Computed values

Task: estimate the r2SCAN+U result for ScWMoO₆ [P3̄1c] (at 300 kelvin).
Answer: lattice component of thermal conductivity (κ_l) 12 W m⁻¹ K⁻¹, lattice thermal conductivity without isotope scattering 12 W m⁻¹ K⁻¹, lattice contribution to the thermal conductivity with 100 nm grains 5.7 W m⁻¹ K⁻¹, lattice contribution to the thermal diffusivity 4.3 mm²/s, C_V per unit volume 2.65 MJ/(m³ K) and heat-capacity-weighted phonon–phonon linewidth in per cent of frequency 1.5

Q: What does HSE06 + spin-orbit coupling give for Ba₃AlP₃ [Cmce]?
A: The intrinsic carrier concentration at 900 K is 4.6e+16 cm⁻³.

Task: estimate the r2SCAN result for TiRhBi [F4̄3m].
Answer: vibrational Helmholtz free energy at 50 K 29 meV atom⁻¹, vibrational Helmholtz free energy at 100 K 25 meV atom⁻¹, vibrational Helmholtz free energy at 200 K 5 meV atom⁻¹, vibrational Helmholtz free energy at 298 K -25 meV atom⁻¹, vibrational Helmholtz free energy at 600 K -163 meV atom⁻¹ and vibrational Helmholtz free energy at 1000 K -405 meV atom⁻¹

Q: What does HSE06 + spin-orbit coupling give for BaAg₂GeTe₃S [P1]?
A: The intrinsic Seebeck coefficient along the least conductive principal axis at 300 K is -439 uV/K, the intrinsic Seebeck coefficient along the least conductive principal axis at 600 K is -229 uV/K and the intrinsic Seebeck coefficient along the least conductive principal axis at 900 K is -154 uV/K.

Q: What does r2SCAN give for ZrGa2-type TiAl₂?
A: The per-axis rms displacement of Ti atoms from equilibrium at 298 K is 0.064 Å and the per-axis rms displacement of Al atoms from equilibrium at 298 K is 0.072 Å.

Task: estimate the r2SCAN+U result for Mg₂V₃O₈ [C2/m].
Answer: average on-site force constant of Mg 118 N/m, average on-site force constant of V 384 N/m and average on-site force constant of O 226 N/m

Task: estimate the r2SCAN + spin-orbit coupling result for holes in SrAuScTe₃ [P2₁/m] (remark: The undoped crystal's own electrons and holes change the coefficient by 10 μV/K or more up to 10¹⁹ per cm³ at 600 K and up to 10¹⁹ at 900 K, and the second set's often at heavier doping and lower temperature too. Those values hang on the gap, and on giving electrons and holes the same relaxation time. r2SCAN usually makes a gap too narrow. HSE06 gives these bands a gap of 0.57 eV).
Answer: S at carrier concentration 1e+18 cm⁻³ and T = 300 K 360 uV/K, S at carrier concentration 1e+19 cm⁻³ and T = 300 K 184 uV/K, S at carrier concentration 1e+20 cm⁻³ and T = 300 K 63 uV/K and S at carrier concentration 1e+21 cm⁻³ and T = 300 K 19 uV/K

Q: What does r2SCAN give for Si(SeO₃)₂ [P2₁/c]?
A: The wavenumber ν̃ of the most intense IR line is 717 1/cm, the intensity of the strongest infrared line is 1198 km/mol, the infrared intensity sum is 6939 km/mol and the highest polar LO phonon frequency is 888 1/cm.